{"compound": "SrSbSeIF", "space_group": "P4/nmm, tetragonal", "method": "r2SCAN+rVV10", "density [g/cm³]": 5.07, "energy above competing phases [meV/atom]": 140, "cohesive energy [eV/atom]": 3.80, "states at Fermi level [per eV per atom]": 0.19}
{"compound": "Tl2Cu2HfSe4", "space_group": "C222", "method": "r2SCAN+rVV10", "computed least direct gap [eV]": 1.73}
{"compound": "VWP", "space_group": "Pnma, orthorhombic", "method": "r2SCAN meta-GGA", "formation energy [eV per atom]": -0.49}
{"compound": "Na4ZnPCl3", "space_group": "P-3m1, trigonal", "method": "r2SCAN+rVV10", "density [g/cm³]": 2.58, "energy above competing phases [meV/atom]": 3, "cohesive energy [eV/atom]": 3.13}